{"formula": "bare Mo(110)", "case": "C atom (in C4H4S; bonded to H and C, and to 3 Mo of the surface) of reacted thiophene (rearranged), coverage 0.89 per nm²", "xc": "r2SCAN ΔSCF on r2SCAN+rVV10 geometries", "remark": "not checked against measurements; other products may be lower", "core-level C 1s binding-energy shift (relative to C bonded to H, C and S in gaseous thiophene, after adding the adsorbate-free surface's work function) [eV]": -2.29, "initial-state part of the C 1s shift (relative to C bonded to H, C and S in gaseous thiophene, after adding the adsorbate-free surface's work function) [eV]": 0.98, "final-state (screening) part of the C 1s shift (relative to C bonded to H, C and S in gaseous thiophene, after adding the adsorbate-free surface's work function) [eV]": -3.27}
{"formula": "Ir(PF3)3 adsorbed on Al/Ir-terminated IrAl(110)", "xc": "rev-vdW-DF2", "minimum adsorbate–surface Ir–Al distance [angstrom]": 2.56, "d_min(Ir_ads-Ir_surf) [angstrom]": 3.02, "longest intra-adsorbate Ir-P bond length [angstrom]": 2.23, "longest intra-adsorbate F-P bond length [angstrom]": 1.59}
{"formula": "Si(001)-(2×1), bare except at the reaction site", "case": "reaction SiHCl2* → SiHCl* + Cl* (decomposition of an adsorbed fragment; the group's Cl moves to a surface Si atom that is three or more bonds from its site, and its Si atom bonds to a surface Si atom that is two bonds from its site) at the two atoms of one dimer (Si-SiHCl2 and Si-H), surface supercell of 2.36 nm²", "xc": "r2SCAN+rVV10", "transition-state interatomic distance of the Cl–Si bond made in the reaction [angstrom]": 2.27, "TS distance between the two Si atoms that become bonded [angstrom]": 3.14, "transition-state interatomic distance of the Si–Cl bond broken in the reaction [angstrom]": 2.55, "lower limit of the transition-state imaginary frequency [cm⁻¹]": 187}
{"formula": "α-cristobalite SiO2(101) with 4.9 single silanols per nm²", "case": "reaction O-Zr(NMe2)3* + H → O-Zr(NMe2)2(NMeCH2)* + H2 (hydrogen abstraction by a radical; following O-H* + Zr(NMe2)4 → O-Zr(NMe2)3* + HNMe2; the grafted Zr is bonded to one O and one OH of the surface), 1.63 nm² cell", "xc": "RPBE//r2SCAN+rVV10", "remark": "not checked against measurements; no saddle was found", "max(Ej − Ei) over all states i and later states j of the reaction path, including the desorbed state [eV]": 0.05}
{"formula": "gas-phase ion-pair dissociation e⁻ + CoH2Cl → CoHCl⁺ (rearranged) + H⁻ + e⁻", "xc": "B2GP-PLYP-D3(BJ)//ωB97X-D3(BJ)", "remark": "not checked against measurements; a ground state's spin is unsure; a species has a lower, rearranged form", "thermochemical reaction threshold ΔE(0 K) [eV]": 8.67}
{"formula": "vanadium metal (V)", "sg": "Im-3m", "case": "C–vacancy complex, nearest neighbors of C: 6 V", "xc": "r²SCAN", "remark": "run without spin, though r2SCAN would give the crystal moments; rough, from a coarse k-mesh", "relaxation volume [Å³]": -0.5}
{"formula": "SiCl2SiCl3 adspecies on the Si termination of tetragonal WSi2(112)", "xc": "rev-vdW-DF2", "remark": "some starts fell apart, so it may be short-lived", "d_min(Si_ads-Si_surf) [angstrom]": 2.34, "longest intra-adsorbate Cl-Si bond length [angstrom]": 2.08, "intramolecular Si–Si bond length of the adsorbed species [angstrom]": 2.35}
{"formula": "cubic Sc2O3", "sg": "Ia-3", "case": "C on Sc's site, on the 24d site with 6 O neighbours at a mean 2.12 Å", "xc": "DD-RSH-CAM", "remark": "the host's gap may be too wide; this method missed its lab check", "transition level ε(+/−) measured from the VBM [eV]": 4.82, "transition level ε(+/−) measured down from the CBM [eV]": 2.46}
{"formula": "amorphous InGaZnO4 quenched at 3 K/ps", "case": "Ga atom (neighbours O at 1.81, 1.84 and 1.92 Å; H at 1.64 Å; nearest metal Zn at 3.05 Å; 1.64 Å from the defect) at an O vacancy holding two H (charge 0; as two H on metals; the missing O was bonded to 1 In, 1 Ga and 2 Zn; nearest metals Ga at 1.9 Å, Zn at 2.2 Å, In at 2.4 Å, Zn at 2.5 Å and Ga at 3.5 Å)", "xc": "HSE06 ΔSCF on r2SCAN geometries", "remark": "not checked against measurements; a learned potential made the glass", "ΔEB(Ga 2p) with respect to the pristine-film Ga average [eV]": -0.03}
{"formula": "free pair of neutral neon and indium atoms", "case": "different orbitals for different spins, lowest state found", "xc": "scalar-relativistic r2SCAN", "excess of α over β electrons at an interatomic distance of 3 Å": 1}
{"formula": "gas-phase dissociative electron attachment e⁻ + AlH(SMe) → Al(SMe) + H⁻", "xc": "B2GP-PLYP-D3(BJ)//ωB97X-D3(BJ)", "remark": "not checked against measurements", "thermochemical reaction threshold ΔE(0 K) [eV]": 1.26}
{"formula": "amorphous Hf2Si2O5N2", "case": "reaction Si-N + H2O → Si-OH + H-N of one molecule with one Si-N bond, at one 1.69 Å bond picked as typical, with the attacked Si bonded to 3 O and 1 N, and the leaving N to 2 Si and 1 Hf at angles of 121° and 139° to the bond", "xc": "r2SCAN+rVV10", "remark": "this method missed its lab check on reaction energies; a learned potential made the glass; other bonds change too; the search is unsure in glasses with a metal; the attacked bond doesn't fully break", "reaction Gibbs energy at 25 °C and 1 bar partial pressure of each gas [eV]": 0.85, "reaction Gibbs energy at 400 °C and 1 bar partial pressure of each gas [eV]": 1.50, "reaction Gibbs energy at 900 °C and 1 bar partial pressure of each gas [eV]": 2.33}
{"formula": "Ca-doped SrTiO3 perovskite (4 Ca replacing Sr per 8 f.u.)", "case": "one quasi-random cell, (001) film at -1% biaxial strain, space group Pm, pseudocubic axes a ≤ b, single domain at 0 K and fixed strain", "xc": "r2SCAN+rVV10 with PBEsol's Born charges and ε∞", "remark": "this method missed its lab check; the perovskite cell's tilts and polarity may come from its cation order; for one orientation of the dopants; the cell is polar, so this may be a frozen ferroelectric's response; omits the quantum motion that keeps real SrTiO3 non-polar", "average static permittivity ⟨εs⟩": 148, "out-of-plane static dielectric constant": 71.9, "static dielectric constant along a": 158, "b-axis static dielectric constant": 214, "c-axis static κ": 71.9}
{"formula": "otherwise adsorbate-free Si0.5Ge0.5(001) 2×1 surface, epitaxially strained to Si (−2.0%)", "case": "reaction SiH2Cl* → SiHCl* + H* (decomposition of an adsorbed fragment; the group's H moves to a surface Si atom that is two bonds from its site, and its Si atom bonds to a surface Ge atom that is two bonds from its site) at the two atoms of one dimer (Si-SiH2Cl and Si-Cl), surface supercell of 2.36 nm²", "xc": "RPBE//r2SCAN+rVV10", "remark": "not checked against measurements; one random arrangement of the alloy", "E_rxn to the product, at the best site located [eV]": -0.46}
{"formula": "antipolar orthorhombic (Pbca) ZrO2 doped with 3.12 cat.% Sr, charge-compensated by oxygen vacancies on 1.56% of the O sites", "case": "εxx = εyy = 0% referred to the polar phase's (001) plane, this phase's own lowest-energy orientation, one SQS realization, Zr31SrO63", "xc": "r2SCAN+rVV10", "remark": "not checked against measurements", "shortest pseudocubic lattice parameter [angstrom]": 5.066, "second-longest pseudocubic lattice parameter [angstrom]": 5.098, "longest pseudocubic lattice constant [angstrom]": 5.281}
{"formula": "clean (100) surface of TiN", "case": "N atom (in C9H24HfN3; bonded to 2 C and Hf, and to Ti of the surface; one of 2 alike) of the adsorbed product of the step Hf(NEtMe)4 → Hf(NEtMe)3* + NEtMe*, surface concentration Γ = 0.86 nm⁻²", "xc": "RPBE ΔSCF on r2SCAN+rVV10 geometries", "remark": "its lab check passed, but had no case like this; the product may have lower forms; the hole is probably overscreened in this small cell", "nitrogen 1s electron binding energy below the Fermi level after calibration against a single experimental peak [eV]": 399.30, "N 1s core-level shift with respect to the substrate line [eV]": 2.09}
{"formula": "clean platinum (111) surface", "case": "butanethiol adsorbed, supercell area of 1.07 nm²", "xc": "RPBE//r2SCAN+rVV10", "remark": "not checked against measurements; its electronic state is in doubt", "energy of molecular adsorption, with negative values meaning bound [eV]": -0.33}
{"formula": "reaction SiClI(a) → SiI(a) + Cl(a) on IrSi(011), Si termination, b < a < c axis convention", "xc": "harmonic transition-state theory on r2SCAN+rVV10//rev-vdW-DF2", "remark": "the same calculation in rev-vdW-DF2 missed its lab check on barriers; an adsorbate has partly split", "log10 of the reverse rate coefficient in s⁻¹ per surface site at 300 °C, for unit coverages of the reacting species": 8.7}
{"formula": "amorphous oxide of Ga and Zn in the atomic ratio 5:1", "case": "Ga atom (bonded to 5 O at 1.88 to 1.97 Å), defect-free, melt-quenched sample 1", "xc": "LAK on r2SCAN geometries", "remark": "such values missed their lab check; a learned potential made the glass", "⁷¹Ga C_Q [MHz]": 11.3}
{"formula": "amorphous In2O3 (a-In2O3)", "case": "O atom (bonded to 4 In; 3.93 Å from the defect) at interstitial H (charge +1; as a hydroxyl; nearest metals In at 2.5 Å, In at 2.5 Å, In at 2.7 Å, In at 2.8 Å and In at 2.9 Å)", "xc": "r²SCAN", "remark": "such values missed their lab check; a learned potential made the glass", "nuclear quadrupole coupling constant C_Q of ¹⁷O [MHz]": 1.75, "quadrupolar asymmetry": 0.59}
{"formula": "clean ruthenium (0001) surface", "case": "reaction Hf(NMe2)4 → C8H23HfN4* + H* (by C-H scission; Hf(NMe2)4 = tetrakis(dimethylamido)hafnium) at a full inhibitor layer of 1,2,4-triazole (bound by triazole → C2H3N3*; 3.8 per nm²), less one molecule per cell,, supercell area of 1.57 nm²", "xc": "r2SCAN+rVV10", "remark": "an unconfirmed saddle", "Bader atomic charge of the Ru atom taking part in the reaction, at the transition state [e]": 0.09, "Bader atomic charge of the C atom taking part in the reaction, at the transition state [e]": 0.23, "Bader atomic charge of the H atom taking part in the reaction, at the transition state [e]": -0.08}
{"formula": "the aqueous cleavage of the Si-Cl bond of Si(SiH3)3-Cl (a cluster model of silicon after a halogen's etch) by water (helped by NH4⁺)", "case": "3 further explicit waters, etchant at 1 mol/L, direct path with no adduct", "xc": "LC-ωPBE-D3(BJ)/SMD//B3LYP-D4", "remark": "this method missed its lab check", "Gibbs free energy barrier at 25 °C (largest rise from the reactants or any preceding minimum) [kJ mol⁻¹]": 46.3, "decadic logarithm of the Eyring–Polanyi rate per bond in s⁻¹ at 25 °C with etchant at 1 mol dm⁻³": 4.7}
{"formula": "an adlayer of atomic F on Rh(211)", "case": "1.07 nm² cell", "xc": "r2SCAN+rVV10//rev-vdW-DF2", "remark": "the slab's lower magnetic state isn't used", "adlayer formation energy per adsorbate at 0.9/nm², with gas-phase F2 as the reference state [eV]": -3.40, "adlayer formation energy per adsorbate at 3.7/nm², with gas-phase F2 as the reference state [eV]": -3.24, "adlayer formation energy per adsorbate at 5.6/nm², with gas-phase F2 as the reference state [eV]": -3.09, "adlayer formation energy per adsorbate at 7.5/nm², with gas-phase F2 as the reference state [eV]": -3.00, "adlayer formation energy per adsorbate at 9.4/nm², with gas-phase F2 as the reference state [eV]": -2.90, "adlayer formation energy per adsorbate at 13.1/nm², with gas-phase F2 as the reference state [eV]": -2.73}
{"formula": "a-InGaZnO (In:Ga:Zn = 1:4:1)", "case": "O atom (neighbours Ga at 1.83 Å (which has 4 O), Ga at 1.89 Å (4 O), Ga at 1.92 Å (4 O); 2.22 Å from the defect) at an O vacancy (charge +2; the missing O was bonded to 3 Ga; nearest metals Ga at 2.0 Å, Ga at 2.1 Å, Ga at 2.2 Å, Ga at 2.9 Å and Ga at 3.5 Å)", "xc": "r2SCAN ΔSCF", "remark": "not checked against measurements; a learned potential made the glass; includes a lasting rearrangement of the glass; without the cell's charged background, about 0.2 eV higher per unit of positive charge", "ΔEB(O 1s) with respect to the pristine-film O average [eV]": 0.88}